At the r2SCAN level, BaCaHfSnO6 (space group F-43m) shows an average Ba Bader charge of 1.58 e, an average Ca Bader charge of 1.67 e, an average Hf Bader charge of 2.69 e, an average Sn Bader charge of 2.60 e and an average O Bader charge of -1.42 e.
According to r2SCAN, TaV4B6 (tantalum vanadium boride) (space group Cmmm) has an unscreened plasma frequency of 4.17 eV, a square root of the mean-square Fermi velocity of 4.32 ×10⁵ m/s, a product of electrical resistivity ρ and carrier mean free path λ of 13.0 ×10⁻¹⁶ Ω m², a smallest principal plasma frequency of 3.73 eV, a max. plasma freq. of 4.59 eV and a ρλ product along the best axis of 11.5 ×10⁻¹⁶ Ω m².
At the r2SCAN+rVV10 level, Rb3TlPu2Te6 (rubidium thallium plutonium telluride) (space group C2/m) shows a shortest Pu–Te bond length of 3.08 angstrom, a shortest Tl–Te bond length of 3.32 angstrom and a shortest Rb–Te bond length of 3.53 angstrom.
At the r2SCAN + SOC level, HfVFe4 intermetallic (space group F-43m) shows a m_L(Hf) with spins along the a direction of -0.023 μB, a m_L(V) with spins along the a direction of -0.076 μB and a m_L(Fe) with spins along the a direction of 0.048 μB.